Computed values

Crystal  Space group  Case  Functional  Remark  Electron work function [eV]  lab value
HfTiN2  C2/m  (010) surface, 7.7 Å film  r2SCAN meta-GGA  -  3.3  -
α-Ga  -  (010) surface, 11.5 Å thick film  DFT (PBE)  -  4.4  Ga (Cmce): work function 4.1 eV
orthorhombic Fe2PdPt  Pmmm  (110) surface, 8.7 Å thick film  DFT (PBEsol)  -  5.0  -
CoNiAl2  P4/mmm  (110) surface, 8.0 Å film  DFT (PBE)  -  4.8  -
hexagonal PdSe  P6_3/mmc  (11-20) surface, 7.6 Å thick film  r2SCAN meta-GGA  -  5.2  -
MnPTe3  -  point defect Ge_{P} in a sheet, 1 out of 6  DFT (PBEsol)  -  4.5  -
Ti  Fm-3m  (001) surface, 16.2 Å film  DFT (PBE)  -  4.1  Ti (P63/mmc): work function 4.09 eV (mean of literature values)
ZrPtSi  Pnma  (010) surface, 5.9 Å film  AM05  -  4.1  -
BiSSbTe2  -  point defect Sn_{Bi} in a sheet, 1 out of 4  HSE06 hybrid DFT  doubtful  5.0  -
rhombohedral CGeSiSn  R3m  (11-20) surface, 5.6 Å thick film  BLYP  -  4.5  -
2H-VS2  P63/mmc  sheet, 4 layers  rev-vdW-DF2  -  6.2  -
rhombohedral CHfNTa  R3m  (11-20) surface, 4.7 Å thick film  DFT (PBEsol)  -  3.9  -
Pb  -  slab cut parallel to the (0001) plane, thickness ≈ 12 Å  PW91  -  3.9  -
trigonal Te2Zr  P-3m1  nanosheet, thickness of 4 layers  DFT-LDA  -  5.2  -
TaNbC  P3m1  (11-20) surface, 6.3 Å film  optB88-vdW  -  3.8  -
rock-salt EuO  -  (001) surface, 5.1 Å thick film  DFT-LDA  -  1.8  EuO (Fm-3m): work function 1.8 eV
rhombohedral Ge2PbSi  R3m  (11-20) surface, 8.5 Å thick film  RPBE  doubtful  4.4  -
trigonal Ge6Pb2Si3Sn  P31m  (10-10) surface, 18.7 Å thick film  r2SCAN meta-GGA  -  4.1  -
hexagonal AuYZn4  P6/mmm  (11-20) surface, 4.4 Å thick film  DFT (PBE)  -  4.1  -
TaNb  Cmmm  (010) surface, 4.6 Å film  optB88-vdW  -  4.9  -
monoclinic N6Ti5V  C2/m  (100) surface, 18.8 Å thick film  r2SCAN meta-GGA  -  2.9  -
orthorhombic MoNb  Cmmm  (100) surface, 12.9 Å thick film  DFT (PBE)  -  3.7  -
orthorhombic BNi  Cmcm  (001) surface, 7.4 Å thick film  DFT (PBE)  -  5.1  -
Co4Pd3  -  (100) film, about 10 Å thick ({211} on the underlying cubic axes)  r2SCAN+rVV10  -  4.6  -
FeSbAs  Pmn21  (100) surface, 7.5 Å film  DFT (PBE)  doubtful  4.4  -
orthorhombic GePd2Si  Pmn2_1  (100) surface, 5.2 Å thick film  DFT (PBEsol)  -  4.5  -
orthorhombic HfSiTi  Cmcm  (001) surface, 6.4 Å thick film  DFT (PBE)  -  3.4  -
monoclinic MoSi6W2  C2/m  (001) surface, 8.9 Å thick film  DFT (PBE)  -  4.1  -
monoclinic Nb2Se6Ta  C2/m  nanosheet, number of layers: 1  vdW-DF-cx  -  5.1  -
fluorite-type Al2Cu  Fm-3m  (110) surface, 8.1 Å thick film  DFT-LDA  -  4.7  -
tetragonal Si2Ta  I4/mmm  (001) surface, 8.2 Å thick film  RPBE  -  4.1  Si2Ta (P6222): work function 4.71 eV (298 K)
SnC  Fm-3m  (001) surface, 7.1 Å film  DFT (PBE)  -  4.2  -